Relaxed structures from a DFT study of the reaction Si-O + HCl → Si-Cl + H-O of one molecule with one Si-O bond in borophosphosilicate glass with three B and two P to 14 Si (modelled as Si28B6P4O75)

They can include metastable forms, forms that only their symmetry keeps from distorting, and reference structures, such as a clean host or a free molecule. Many lattices were held, and may come from another functional. Learned potentials proposed many of the starting structures, and made any amorphous part.

A cell of the film after the reaction (6 B, 1 Cl, 1 H, 75 O, 4 P and 28 Si atoms), relaxed in r2SCAN+rVV10:
115
Lattice="11.5217 0.0742 -0.0318 0.0749 11.6752 -0.374 -0.0308 -0.3733 11.58" pbc="T T T"
O 6.299 11.326 0.154
O 2.049 3.405 0.251
Si 3.615 3.801 0.342
O 3.846 5.413 0.278
Si 8.462 8.236 0.265
O 3.805 10.469 0.254
Si 7.22 0.923 0.386
O 1.748 6.686 0.412
Si 0.299 0.805 0.456
O 9.126 9.683 0.486
O 4.029 7.856 0.559
O 11.142 11.372 0.833
P 3.228 6.687 0.914
O 8.62 0.589 1.119
O 9.387 5.216 1.079
Si 5.017 11.071 1.11
O 6.544 2.18 1.177
Si 9.607 11.026 1.233
B 1.179 3.237 1.304
O 0.407 2.122 1.389
O 8.312 7.55 1.726
O 4.223 3.394 1.774
H 5.111 7.958 1.773
O 4.431 0.842 2.021
Si 5.252 2.22 2.16
O 1.138 4.186 2.281
Si 8.796 6.103 2.296
O 5.524 10.268 2.393
O 3.11 6.468 2.459
O 5.556 7.927 2.662
O 9.538 10.859 2.838
O 7.515 5.356 2.924
B 5.808 9.168 3.144
O 10.001 6.335 3.341
O 5.303 5.374 3.622
O 5.68 2.468 3.7
Si 3.8 5.845 3.822
B 6.565 5.879 3.764
Si 1.422 4.029 3.868
O 1.491 2.459 4.195
O 2.878 4.602 4.233
Si 10.349 11.114 4.213
O 0.029 0.313 4.327
Cl 3.024 9.829 4.302
O 6.372 9.326 4.389
O 0.297 4.823 4.696
O 6.919 6.769 4.729
Si 10.524 5.855 4.786
O 10.939 9.725 4.797
O 4.554 0.637 4.897
O 6.975 0.993 5.132
P 5.621 1.774 5.093
O 3.651 6.914 5.066
Si 0.923 1.335 5.185
Si 7.137 8.238 5.322
O 8.706 8.574 5.322
Si 3.558 11.442 5.389
O 9.329 5.037 5.484
O 10.939 7.179 5.626
O 9.325 0.127 5.703
Si 10.244 8.632 5.762
O 2.14 0.63 5.975
O 5.384 2.675 6.209
Si 8.174 1.118 6.252
O 11.509 2.11 6.262
O 8.632 2.654 6.293
P 4.109 6.622 6.546
O 5.269 5.751 6.699
Si 9.082 4.119 6.789
O 4.177 11.009 6.798
O 6.707 8.368 6.883
O 4.351 8.044 7.152
O 2.827 6.086 7.27
O 10.398 9.112 7.295
O 1.613 3.809 7.372
Si 0.231 3.027 7.533
O 7.569 0.557 7.624
O 10.509 4.105 7.592
O 7.995 4.848 7.714
B 5.659 8.132 7.705
Si 2.634 4.743 8.188
O 10.958 -0.122 8.511
O 3.974 3.95 8.483
Si 10.269 10.131 8.515
O 4.739 1.387 8.646
O 6.076 10.787 8.623
Si 4.571 -0.212 8.654
O 9.418 1.847 8.891
O 0.391 2.079 8.884
O 8.737 10.457 8.903
O 5.774 8.02 9.042
Si 7.45 -0.14 9.068
P 10.697 1.248 9.242
Si 4.917 2.875 9.213
Si 7.437 4.657 9.214
O 6.429 3.405 9.254
O 3.535 10.965 9.332
O 1.996 5.197 9.595
O 6.709 5.989 9.762
O 11.107 9.561 9.763
O 0.453 7.314 9.901
B 6.523 7.328 9.945
B 0.656 8.655 9.999
O 8.725 4.403 10.172
O 1.893 9.125 10.299
O 7.39 0.814 10.388
Si 0.968 5.948 10.563
Si 2.761 10.447 10.642
O 10.845 0.952 10.748
O 4.396 2.74 10.751
O 11.242 5.044 10.823
O 9.39 6.876 10.974
O 7.035 7.993 11.033
Si 9.664 5.274 11.132
O 1.699 -0.039 11.505

A cell of the film with the gas or its products, at a minimum along the reaction's path (6 B, 1 Cl, 1 H, 75 O, 4 P and 28 Si atoms), relaxed in r2SCAN+rVV10:
115
Lattice="11.5217 0.0742 -0.0318 0.0749 11.6752 -0.374 -0.0308 -0.3733 11.58" pbc="T T T"
O 1.747 0.361 -0.006
O 2.021 3.422 0.221
O 4.241 7.745 0.331
Si 8.512 8.184 0.265
O 3.811 10.489 0.288
O 6.349 11.133 0.284
Si 7.191 0.777 0.416
Si 3.612 3.689 0.367
O 1.915 6.646 0.368
Si 0.299 0.817 0.491
O 3.969 5.271 0.469
O 9.187 9.623 0.494
P 3.41 6.678 0.852
O 11.147 11.388 0.875
O 8.627 0.53 1.104
O 9.515 5.181 1.113
O 6.483 2.03 1.181
Si 5.062 10.832 1.223
Si 9.619 10.978 1.235
B 1.17 3.261 1.291
O 0.397 2.148 1.408
O 8.288 7.464 1.706
O 4.092 3.03 1.756
Si 5.264 2.045 2.248
O 1.156 4.206 2.274
Si 8.859 6.058 2.303
O 4.67 0.552 2.4
O 3.227 6.657 2.415
Cl 1.537 9.197 2.41
O 5.452 9.744 2.36
O 9.489 10.792 2.834
H 1.258 10.355 2.886
O 7.6 5.276 2.954
O 10.043 6.346 3.357
O 5.338 5.534 3.474
O 5.747 2.589 3.702
B 6.633 5.895 3.704
B 5.351 9.845 3.724
Si 3.824 5.947 3.757
Si 1.477 4.051 3.852
O 2.942 4.664 4.141
O 11.404 0.49 4.172
O 1.557 2.48 4.204
Si 10.302 11.116 4.186
O 4.24 10.428 4.266
O 6.345 9.399 4.536
O 6.968 6.881 4.569
O 0.372 4.849 4.707
Si 10.585 5.872 4.796
O 10.993 9.786 4.803
O 3.661 7.008 5.009
Si 0.984 1.239 5.051
O 6.928 1.037 5.195
P 5.771 2.109 5.188
O 4.459 1.288 5.344
Si 7.188 8.275 5.316
O 8.75 8.635 5.28
O 2.142 0.194 5.433
O 9.404 5.042 5.508
O 10.981 7.216 5.613
Si 3.699 -0.118 5.673
O 9.261 0.05 5.695
Si 10.289 8.671 5.744
O 8.815 2.584 6.236
O 5.946 3.16 6.173
Si 8.191 1.109 6.265
O 0.27 1.826 6.367
O 5.331 5.803 6.533
P 4.158 6.665 6.471
Si 9.216 4.051 6.774
O 4.023 11.106 6.819
O 6.809 8.262 6.897
O 4.421 8.065 7.118
O 2.904 6.068 7.203
O 10.428 9.127 7.283
O 1.794 3.707 7.397
Si 0.405 2.923 7.532
O 10.69 4.011 7.487
O 7.622 0.593 7.668
B 5.729 8.088 7.699
O 8.142 4.718 7.752
Si 2.762 4.743 8.163
O 10.912 -0.107 8.531
O 4.146 4.026 8.478
Si 10.269 10.121 8.52
O 6.046 10.753 8.5
Si 4.558 -0.155 8.63
O 4.836 1.438 8.564
O 9.445 1.916 8.949
O 0.443 2.042 8.934
O 8.718 10.398 8.884
O 5.805 7.952 9.031
Si 7.427 -0.205 9.051
Si 5.006 2.893 9.235
Si 7.567 4.596 9.25
P 10.704 1.264 9.278
O 6.53 3.369 9.368
O 3.591 11.104 9.408
O 2.093 5.21 9.547
O 6.832 5.954 9.712
O 11.118 9.541 9.758
O 0.554 7.327 9.914
B 6.601 7.281 9.916
B 0.705 8.677 9.986
O 8.844 4.374 10.222
O 1.932 9.204 10.235
O 7.31 0.675 10.414
Si 1.088 5.954 10.549
O 4.373 2.693 10.72
Si 2.791 10.501 10.669
O 10.847 0.934 10.776
O 11.363 5.049 10.828
O 9.491 6.846 11.012
O 7.132 7.967 10.973
Si 9.79 5.253 11.165

A cell of the film with the gas or its products, at a minimum along the reaction's path (6 B, 1 Cl, 1 H, 75 O, 4 P and 28 Si atoms), relaxed in r2SCAN+rVV10:
115
Lattice="11.5217 0.0742 -0.0318 0.0749 11.6752 -0.374 -0.0308 -0.3733 11.58" pbc="T T T"
O 1.846 0.4 0.051
Si 8.522 8.144 0.171
Si 0.303 0.745 0.309
O 3.885 10.528 0.335
O 6.448 11.187 0.335
O 1.963 6.782 0.39
O 9.205 9.585 0.381
Si 7.329 0.818 0.525
Si 3.665 3.876 0.612
O 2.08 3.592 0.654
O 4.018 5.465 0.713
P 3.511 6.947 0.666
O 11.219 11.311 0.771
O 0.168 2.208 0.943
O 9.414 5.121 1.007
O 8.74 0.493 1.228
Si 5.142 10.913 1.248
Si 9.714 10.872 1.2
O 6.674 2.087 1.316
B 1.016 3.161 1.416
O 8.252 7.43 1.611
O 4.326 3.194 1.915
Si 8.688 5.963 2.181
O 3.612 7.467 2.166
O 4.799 0.639 2.407
Si 5.432 2.119 2.352
O 5.467 9.798 2.376
O 0.727 3.653 2.647
O 7.313 5.217 2.651
O 9.615 10.505 2.767
O 2.434 5.496 3.097
Cl 2.082 1.055 3.236
O 9.796 6.157 3.338
O 5.115 5.711 3.395
Si 3.684 6.427 3.447
B 6.47 5.799 3.568
B 5.205 9.708 3.71
Si 1.488 4.424 3.839
O 5.831 2.551 3.882
Si 10.222 10.689 4.244
O 4.212 10.447 4.289
O 11.375 0.017 4.502
H 3.354 3.364 4.471
O 5.894 8.828 4.474
O 7.047 6.511 4.572
O 2.486 3.605 4.82
O 0.331 5.045 4.753
Si 10.316 5.621 4.765
O 3.369 7.062 4.943
O 10.818 9.312 4.861
Si 1.113 0.777 5
O 8.431 8.589 5.173
O 6.781 0.748 5.304
P 5.77 1.957 5.333
O 9.303 4.473 5.255
Si 6.967 7.952 5.274
O 9.124 11.279 5.266
O 4.365 1.274 5.414
Si 3.838 11.473 5.461
O 0.551 2.036 5.826
O 10.343 6.843 5.817
Si 9.898 8.376 5.809
O 2.161 -0.032 5.93
O 8.846 2.146 6.225
O 5.076 5.644 6.205
Si 8.117 0.729 6.296
P 3.951 6.559 6.334
O 6.037 2.923 6.381
Si 9.184 3.663 6.654
O 6.672 7.953 6.866
O 4.4 11.044 6.894
O 4.292 7.884 7.098
O 2.761 5.951 7.153
Si 0.477 2.766 7.263
O 10.683 3.745 7.302
O 9.98 8.841 7.343
O 1.784 3.597 7.582
O 8.141 4.398 7.621
B 5.588 7.892 7.675
O 7.618 0.311 7.758
O 10.711 11.321 7.825
Si 2.76 4.683 8.215
O 0.446 1.615 8.454
O 4.187 4.017 8.483
Si 10.124 9.925 8.493
Si 4.619 -0.19 8.799
O 4.8 1.419 8.842
O 9.481 1.802 8.922
O 6.055 10.738 8.871
Si 7.534 11.396 8.879
P 10.694 1.003 9.002
O 5.698 7.857 9.006
Si 7.639 4.509 9.148
O 8.687 10.277 9.139
Si 4.987 2.935 9.383
O 3.507 10.966 9.374
O 6.531 3.378 9.487
O 6.985 5.951 9.465
O 2.193 5.193 9.637
O 11.19 9.482 9.599
B 6.618 7.222 9.799
O 0.617 7.285 9.846
B 0.737 8.634 9.973
O 8.97 4.362 10.065
O 11.021 0.536 10.43
O 1.886 9.179 10.449
O 7.466 0.734 10.527
Si 1.153 5.963 10.583
Si 2.808 10.471 10.737
O 4.306 2.916 10.866
O 11.436 5.059 10.906
O 7.15 7.898 10.863
O 9.535 6.815 10.953
Si 9.83 5.222 11.102
O 4.214 7.391 11.301

A cell of the film after the reaction (6 B, 1 Cl, 1 H, 75 O, 4 P and 28 Si atoms), relaxed in r2SCAN+rVV10:
115
Lattice="11.5217 0.0742 -0.0318 0.0749 11.6752 -0.374 -0.0308 -0.3733 11.58" pbc="T T T"
O 1.842 0.371 0.125
Si 8.493 8.147 0.226
Si 0.287 0.735 0.266
O 6.372 11.189 0.318
O 1.979 6.788 0.417
O 9.14 9.607 0.431
O 3.843 10.432 0.366
O 2.031 3.596 0.532
Si 7.26 0.822 0.571
Si 3.627 3.83 0.576
O 4.005 5.411 0.677
P 3.537 6.906 0.661
O 11.139 11.333 0.712
O 0.127 2.214 0.854
O 9.334 5.141 1.1
Si 9.667 10.896 1.235
O 8.646 0.498 1.326
B 1.028 3.116 1.342
Si 5.096 10.872 1.26
O 6.567 2.071 1.36
O 8.252 7.475 1.693
O 4.184 3.115 1.898
O 3.685 7.393 2.162
Si 8.698 6.027 2.302
O 4.705 0.586 2.423
Si 5.303 2.083 2.384
O 5.497 9.803 2.406
O 0.861 3.481 2.632
O 9.687 10.548 2.81
O 7.353 5.35 2.92
O 2.285 5.573 3.09
Cl 1.912 0.743 3.199
O 5.016 5.47 3.338
O 9.886 6.171 3.389
Si 3.652 6.33 3.436
B 6.287 5.941 3.544
Si 1.548 4.334 3.811
B 5.383 9.925 3.763
O 5.691 2.509 3.91
O 6.414 7.077 4.28
O 4.219 10.387 4.318
Si 10.121 10.737 4.346
O 2.784 3.703 4.634
O 6.417 9.598 4.581
O 0.326 4.787 4.747
O 11.125 0.236 4.831
Si 10.415 5.59 4.8
O 3.47 6.972 4.947
O 10.833 9.405 4.938
Si 1.09 0.665 5.034
O 8.611 8.21 5.063
Si 7.024 8.242 5.186
H 2.641 3.046 5.323
O 9.271 4.587 5.338
O 8.886 11.181 5.289
O 6.612 0.772 5.379
P 5.585 1.969 5.369
O 4.19 1.236 5.464
O 2.154 11.42 5.548
Si 3.774 11.382 5.495
O 0.953 2.098 5.769
O 10.7 6.84 5.796
Si 10.032 8.296 5.805
O 8.765 2.131 6.14
Si 7.982 0.735 6.304
O 5.234 5.665 6.305
O 5.827 2.943 6.415
P 4.077 6.546 6.35
Si 9.181 3.616 6.638
O 6.743 8.171 6.782
O 4.335 11 6.94
O 4.384 7.925 7.034
Si 0.574 2.739 7.209
O 10.721 3.61 7.183
O 2.876 5.973 7.19
O 9.919 8.767 7.338
O 1.808 3.655 7.593
B 5.685 7.97 7.606
O 8.193 4.305 7.686
O 7.567 0.411 7.815
O 10.697 11.259 7.753
O 0.508 1.514 8.314
Si 2.788 4.726 8.263
Si 10.083 9.887 8.458
O 4.194 4.036 8.556
Si 4.591 -0.201 8.825
O 4.773 1.409 8.819
P 10.751 0.945 8.914
O 9.564 1.785 8.877
O 5.814 7.85 8.932
O 6.038 10.748 8.894
Si 7.51 11.42 8.905
O 8.663 10.288 9.104
Si 7.663 4.46 9.197
Si 4.994 2.908 9.393
O 3.497 10.971 9.432
O 6.541 3.336 9.513
O 7.014 5.912 9.477
O 11.136 9.446 9.575
O 2.15 5.207 9.659
B 6.659 7.193 9.784
O 0.563 7.265 9.903
B 0.685 8.616 9.982
O 8.975 4.334 10.148
O 11.134 0.478 10.325
O 1.833 9.18 10.439
O 7.471 0.731 10.577
Si 1.126 5.957 10.644
Si 2.781 10.44 10.772
O 4.32 2.843 10.873
O 7.137 7.857 10.887
O 11.413 5.063 11.018
O 9.516 6.811 11.031
Si 9.801 5.217 11.2
O 4.236 7.336 11.277

A cell of the film with the gas or its products, at a minimum along the reaction's path (6 B, 1 Cl, 1 H, 75 O, 4 P and 28 Si atoms), relaxed in r2SCAN+rVV10:
115
Lattice="11.5217 0.0742 -0.0318 0.0749 11.6752 -0.374 -0.0308 -0.3733 11.58" pbc="T T T"
O 2.012 3.414 0.22
O 6.281 11.137 0.232
Si 8.496 8.154 0.253
O 3.741 10.493 0.301
Si 7.153 0.766 0.389
Si 3.601 3.698 0.358
O 3.952 5.284 0.437
O 1.876 6.62 0.372
O 4.178 7.767 0.367
Si 0.268 0.818 0.474
O 9.163 9.597 0.479
O 11.107 11.379 0.829
P 3.367 6.672 0.862
O 8.576 0.498 1.093
O 9.503 5.152 1.1
O 6.462 2.026 1.157
Si 5.016 10.841 1.204
Si 9.592 10.959 1.208
B 1.169 3.245 1.294
O 0.396 2.131 1.41
O 8.28 7.437 1.697
O 4.092 3.057 1.753
Si 5.25 2.051 2.233
O 1.161 4.186 2.281
Si 8.851 6.03 2.292
O 5.436 9.756 2.333
O 4.64 0.564 2.381
O 3.195 6.603 2.422
Cl 1.625 9.35 2.437
O 9.474 10.777 2.81
O 7.593 5.25 2.948
O 10.04 6.323 3.341
O 5.333 5.522 3.474
H 0.913 9.307 3.516
O 5.743 2.578 3.689
B 6.631 5.874 3.699
B 5.348 9.839 3.698
Si 3.816 5.918 3.761
Si 1.48 4.028 3.859
O 11.361 0.512 4.178
O 1.556 2.459 4.208
O 2.945 4.634 4.164
Si 10.289 11.111 4.156
O 4.248 10.414 4.264
O 6.351 9.377 4.489
O 6.976 6.858 4.563
O 0.371 4.834 4.705
O 11.001 9.754 4.736
Si 10.579 5.849 4.783
Si 0.976 1.216 5.045
O 3.648 6.99 5.005
O 6.923 1.011 5.167
P 5.768 2.087 5.172
O 4.451 1.273 5.331
Si 7.185 8.264 5.29
O 8.748 8.63 5.253
O 2.129 0.166 5.429
O 9.396 5.022 5.493
O 10.975 7.206 5.59
Si 3.688 -0.133 5.66
O 9.241 -0.011 5.691
Si 10.283 8.66 5.715
Si 8.185 1.079 6.239
O 8.827 2.548 6.194
O 5.954 3.131 6.163
O 0.281 1.803 6.375
O 5.326 5.792 6.525
P 4.153 6.654 6.466
Si 9.212 4.016 6.749
O 4.015 11.091 6.806
O 6.807 8.263 6.871
O 4.421 8.058 7.102
O 2.902 6.065 7.209
O 10.441 9.156 7.237
O 1.788 3.704 7.39
Si 0.404 2.911 7.525
O 10.684 3.995 7.462
O 7.6 0.586 7.644
O 8.132 4.669 7.729
B 5.731 8.082 7.677
Si 2.757 4.734 8.161
O 4.141 4.012 8.467
Si 10.265 10.12 8.498
O 6.037 10.737 8.483
Si 4.545 -0.177 8.619
O 10.923 -0.109 8.55
O 4.814 1.419 8.566
O 8.71 10.391 8.848
O 9.433 1.906 8.903
O 0.431 2.051 8.939
Si 7.415 -0.215 9.027
O 5.812 7.94 9.008
Si 4.991 2.875 9.229
Si 7.558 4.564 9.227
P 10.689 1.271 9.273
O 6.517 3.343 9.358
O 3.583 11.066 9.395
O 2.089 5.192 9.548
O 6.829 5.931 9.673
O 11.088 9.503 9.732
O 0.538 7.298 9.9
B 6.599 7.255 9.891
B 0.68 8.648 9.971
O 8.83 4.347 10.208
O 1.901 9.185 10.227
O 7.302 0.665 10.39
Si 1.071 5.928 10.544
Si 2.752 10.491 10.649
O 4.359 2.689 10.716
O 10.801 0.975 10.779
O 11.347 5.018 10.809
O 9.477 6.817 11.002
O 7.114 7.928 10.964
Si 9.776 5.224 11.151
O 1.667 -0.013 11.508

A cell of the film with the gas or its products, at a minimum along the reaction's path (6 B, 1 Cl, 1 H, 75 O, 4 P and 28 Si atoms), relaxed in r2SCAN+rVV10:
115
Lattice="11.5217 0.0742 -0.0318 0.0749 11.6752 -0.374 -0.0308 -0.3733 11.58" pbc="T T T"
O 2.227 3.194 -0.013
O 4.002 10.394 0.045
Si 8.443 8.246 0.113
Si 3.763 3.628 0.312
O 1.917 6.686 0.289
O 6.497 11.2 0.329
Si 0.36 0.669 0.389
O 3.919 5.238 0.427
O 4.268 7.701 0.439
O 9.127 9.676 0.395
Si 7.311 0.885 0.626
P 3.379 6.637 0.854
O 11.175 11.31 0.854
B 1.283 3.158 0.991
Si 5.126 10.807 1.097
O 0.469 2.084 1.172
O 9.459 5.311 1.18
O 8.727 0.586 1.334
Si 9.649 10.922 1.265
O 6.563 2.041 1.494
O 8.043 7.54 1.522
O 4.12 3.026 1.761
O 1.223 4.208 1.864
Si 8.643 6.215 2.248
O 5.414 9.711 2.239
O 4.588 0.486 2.256
Si 5.184 1.979 2.35
O 3.115 6.559 2.408
O 9.515 10.536 2.831
O 7.413 5.364 2.863
O 9.655 6.667 3.41
Cl 1.899 0.23 3.463
Si 1.227 4.227 3.479
O 5.195 5.37 3.519
B 6.439 5.912 3.648
B 5.405 9.793 3.598
Si 3.666 5.763 3.727
O 5.376 2.367 3.908
O 0.623 2.85 4.016
O 2.757 4.454 3.969
O 0.356 5.419 4.074
O 6.544 9.541 4.296
O 4.269 10.124 4.277
Si 9.981 11.076 4.278
O 10.738 0.754 4.388
O 6.689 6.98 4.451
Si 0.65 1.362 4.579
Si 10.482 6.024 4.632
O 3.472 6.774 5.004
O 10.867 9.902 5.001
Si 7.112 8.339 5.193
O 9.591 4.855 5.31
O 8.691 8.537 5.256
O 8.798 11.5 5.286
O 4.016 0.938 5.438
P 5.226 1.933 5.401
H 1.67 10.347 5.352
Si 3.831 11.038 5.531
O 6.478 1.012 5.603
O 10.891 7.234 5.639
Si 10.176 8.666 5.827
O 2.332 10.666 5.975
O 1.017 1.46 6.145
O 8.647 2.458 6.139
O 5.126 3.061 6.309
Si 7.922 1.033 6.377
P 4.078 6.572 6.444
O 5.315 5.803 6.531
Si 9.416 3.825 6.565
O 6.642 8.405 6.741
O 4.719 10.876 6.864
O 10.955 3.504 6.973
O 4.281 8.034 6.962
Si 0.76 2.577 7.28
O 2.893 5.986 7.277
O 2.023 3.539 7.36
O 10.184 9.016 7.395
B 5.585 8.11 7.535
O 8.585 4.616 7.688
O 7.666 0.637 7.908
Si 2.796 4.651 8.218
O 10.803 -0.169 8.329
O 4.874 1.435 8.615
Si 10.256 10.1 8.563
Si 4.751 -0.179 8.723
O 0.633 1.781 8.723
O 4.188 4.085 8.721
O 9.641 2.02 8.931
O 5.697 7.923 8.861
O 6.173 10.862 8.978
P 10.814 1.186 9.14
O 6.673 3.409 9.088
Si 7.753 4.609 9.073
Si 5.154 2.905 9.229
O 8.802 10.477 9.151
O 3.549 11.065 9.23
Si 7.546 -0.088 9.344
O 7.042 6.044 9.297
O 1.952 5.082 9.51
B 6.655 7.308 9.628
O 11.277 9.578 9.689
O 0.524 7.28 9.832
B 0.789 8.613 9.887
O 2.057 9.044 10.119
O 8.808 4.408 10.286
Si 1.047 5.921 10.518
Si 2.872 10.383 10.523
O 10.98 0.734 10.605
O 7.527 0.89 10.65
O 7.153 8.006 10.694
O 4.771 2.711 10.811
O 11.326 5.05 10.898
O 9.501 6.89 10.993
Si 9.759 5.299 11.213
O 1.776 -0.223 11.55

A cell of the film after the reaction (6 B, 1 Cl, 1 H, 75 O, 4 P and 28 Si atoms), relaxed in r2SCAN+rVV10:
115
Lattice="11.5217 0.0742 -0.0318 0.0749 11.6752 -0.374 -0.0308 -0.3733 11.58" pbc="T T T"
O 2.197 3.232 -0.006
O 3.998 10.383 0.025
Si 8.455 8.236 0.125
Si 3.749 3.614 0.307
O 1.938 6.651 0.258
O 4.285 7.683 0.343
O 6.492 11.18 0.346
Si 0.363 0.68 0.404
O 3.954 5.218 0.419
O 9.136 9.668 0.405
Si 7.295 0.872 0.633
P 3.408 6.628 0.805
O 11.174 11.316 0.858
B 1.265 3.18 1.01
Si 5.11 10.785 1.093
O 0.476 2.088 1.199
O 9.52 5.313 1.192
O 8.719 0.583 1.327
Si 9.648 10.925 1.266
O 6.54 2.022 1.5
O 8.078 7.526 1.538
O 4.091 2.996 1.753
O 1.191 4.229 1.885
O 5.372 9.681 2.234
O 4.561 0.46 2.252
Si 5.157 1.953 2.348
Si 8.699 6.208 2.262
O 3.17 6.59 2.366
O 9.511 10.555 2.834
O 7.48 5.349 2.886
O 9.717 6.668 3.416
Cl 1.838 0.126 3.492
Si 1.26 4.231 3.501
O 5.242 5.372 3.468
B 6.484 5.91 3.632
B 5.379 9.771 3.595
Si 3.717 5.784 3.683
O 5.355 2.335 3.904
O 2.801 4.484 3.93
O 0.727 2.825 4.033
O 0.387 5.391 4.157
O 6.533 9.55 4.28
O 4.244 10.078 4.286
Si 9.956 11.123 4.277
O 10.701 0.812 4.383
O 6.712 6.991 4.424
Si 0.649 1.34 4.59
Si 10.511 6.042 4.667
O 3.547 6.787 4.968
O 10.856 9.966 5.017
Si 7.122 8.351 5.172
O 8.701 8.565 5.227
O 8.752 11.545 5.261
O 3.982 0.897 5.418
P 5.156 1.937 5.402
O 9.593 4.902 5.358
H 1.623 10.355 5.399
Si 3.809 11.002 5.534
O 10.914 7.284 5.639
O 6.428 1.068 5.679
Si 10.177 8.707 5.821
O 2.322 10.621 6.009
O 0.994 1.415 6.164
O 8.621 2.494 6.158
O 4.966 3.087 6.265
Si 7.897 1.068 6.394
P 4.126 6.556 6.415
O 5.371 5.801 6.514
Si 9.417 3.845 6.591
O 6.658 8.408 6.723
O 4.711 10.859 6.86
O 10.956 3.489 6.966
O 4.303 8.009 6.967
O 2.927 5.943 7.204
Si 0.757 2.556 7.281
O 2.027 3.51 7.342
O 10.163 9.047 7.391
B 5.61 8.106 7.529
O 8.603 4.623 7.735
O 7.688 0.642 7.924
Si 2.805 4.635 8.177
O 10.776 -0.147 8.349
O 4.883 1.434 8.583
Si 10.239 10.114 8.573
Si 4.744 -0.18 8.711
O 0.63 1.784 8.736
O 4.186 4.079 8.726
O 5.733 7.937 8.856
O 9.641 2.054 8.96
O 6.163 10.861 8.97
O 6.666 3.4 9.096
Si 7.746 4.602 9.105
P 10.805 1.206 9.161
Si 5.146 2.894 9.23
O 8.787 10.476 9.175
O 3.54 11.089 9.227
O 7.024 6.03 9.327
Si 7.535 -0.089 9.353
O 1.946 5.104 9.447
B 6.658 7.304 9.646
O 11.264 9.582 9.69
O 0.522 7.288 9.833
B 0.781 8.622 9.881
O 2.048 9.06 10.099
O 8.786 4.399 10.331
Si 1.054 5.917 10.485
Si 2.865 10.394 10.513
O 10.978 0.752 10.625
O 7.502 0.887 10.658
O 7.155 7.995 10.718
O 4.74 2.67 10.802
O 11.333 5.042 10.859
O 9.508 6.884 10.991
Si 9.774 5.293 11.215
O 1.777 -0.214 11.557

A cell of the film with the gas or its products, at a minimum along the reaction's path (6 B, 1 Cl, 1 H, 75 O, 4 P and 28 Si atoms), relaxed in r2SCAN+rVV10:
115
Lattice="11.5217 0.0742 -0.0318 0.0749 11.6752 -0.374 -0.0308 -0.3733 11.58" pbc="T T T"
O 1.661 0.263 0.023
O 1.944 3.405 0.122
Si 8.502 8.207 0.128
O 4.294 7.645 0.243
O 6.038 10.947 0.248
O 1.903 6.702 0.28
Si 3.529 3.642 0.361
O 9.26 9.591 0.356
O 3.541 10.288 0.439
Si 6.969 0.545 0.462
Si 0.225 0.779 0.49
O 3.877 5.212 0.568
Cl 8.932 2.785 0.847
P 3.384 6.669 0.813
O 10.981 11.449 0.903
O 9.69 5.442 1.049
O 6.193 1.813 1.121
B 1.118 3.241 1.214
Si 4.838 10.67 1.298
Si 9.524 10.866 1.286
O 8.242 0.198 1.382
O 0.388 2.115 1.375
O 8.286 7.547 1.597
O 3.913 2.901 1.745
O 1.112 4.2 2.185
Si 8.866 6.165 2.229
Si 5.053 1.882 2.254
O 3.17 6.754 2.373
O 4.446 0.401 2.467
O 5.272 9.62 2.454
O 7.57 5.35 2.775
O 9.54 10.536 2.861
O 5.301 5.543 3.356
O 9.959 6.405 3.386
B 6.601 5.921 3.563
O 5.631 2.426 3.677
Si 3.786 5.952 3.665
Si 1.435 4.025 3.762
B 5.282 9.781 3.817
O 2.897 4.665 4.026
O 1.52 2.453 4.12
O 11.342 0.451 4.155
Si 10.323 11.005 4.189
O 4.2 10.338 4.436
O 6.934 6.88 4.463
O 0.318 4.807 4.618
O 6.362 9.405 4.552
Si 10.529 5.816 4.771
O 11.046 9.702 4.837
O 3.637 6.981 4.941
Si 0.94 1.219 4.982
O 6.904 0.962 5.219
P 5.743 2.029 5.187
Si 7.19 8.233 5.28
O 8.758 8.569 5.261
O 2.096 0.191 5.411
O 9.359 4.935 5.448
O 4.449 1.212 5.461
O 10.951 7.116 5.647
O 9.23 -0.061 5.664
Si 10.293 8.589 5.746
Si 3.617 -0.158 5.764
O 5.955 3.139 6.097
Si 8.185 1.003 6.27
O 0.24 1.843 6.291
O 8.81 2.482 6.264
O 5.33 5.771 6.44
P 4.151 6.624 6.389
Si 9.187 3.975 6.743
O 6.804 8.179 6.86
O 3.812 11.124 6.949
O 4.404 8.03 7.028
O 2.911 6.005 7.125
O 10.413 9.049 7.282
O 1.773 3.671 7.407
Si 0.378 2.892 7.491
O 10.661 3.982 7.458
B 5.697 8.048 7.635
O 7.672 0.504 7.708
O 8.12 4.664 7.72
Si 2.791 4.699 8.114
O 10.714 -0.111 8.443
O 4.171 3.96 8.404
O 5.988 10.663 8.398
Si 10.21 10.069 8.487
O 4.88 1.389 8.62
Si 4.513 -0.187 8.693
Si 7.452 11.325 8.674
O 0.382 1.968 8.862
O 8.648 10.23 8.866
O 5.729 7.926 8.97
O 9.384 1.973 9.061
Si 5.009 2.868 9.245
Si 7.543 4.598 9.216
P 10.627 1.237 9.253
O 6.534 3.353 9.4
O 2.187 5.218 9.511
O 6.798 5.954 9.646
O 3.681 11.117 9.597
O 11.137 9.56 9.7
O 0.569 7.322 9.755
B 6.552 7.281 9.846
B 0.713 8.671 9.854
O 1.949 9.181 10.077
O 8.825 4.426 10.215
Si 1.127 5.979 10.437
O 7.253 0.425 10.474
O 10.855 0.821 10.708
O 4.339 2.725 10.713
O 11.379 5.087 10.659
Si 2.735 10.436 10.711
O 9.464 6.913 10.807
O 7.101 7.989 10.877
Si 9.836 5.361 11.055
H 8.815 2.915 11.236
